near-interface V_O–F defect in the m-HfO2(001)/a-SiO2 stack, d = 1.5 Å from interface 1 into m-HfO2 | HSE06 (remark: one site in one model; this method missed its lab check) | transition level above valence band of monoclinic HfO2 (+1/-1) 4.92 eV